Simulation summary

compound & space group & system & theory & cell volume per atom [Å³/atom] \\
\hline
YbC6 & P63/mmc & -0.75% biaxial strain in the (0001) plane & PBE+D4 & 10.0 \\
SrMnCoAs2 & No. 119 & - & PBEsol & 17.9 \\
V6CuNi & No. 200 & - & LDA & 12.1 \\
Ge7S2Se5 & No. 12 & - & PBE & 22.7 \\
PbSi3C2Ge2 & No. 156 & - & rVV10 & 17.2 \\
CsLaAl2Ge2 & No. 25 & - & PBE & 28.0 \\
B2AsSb & No. 156 & (0001)-plane biaxial strain: -0.8% & PBE & 15.8 \\
Pb2ZrNbO6 & No. 107 & - & PBEsol & 13.8 \\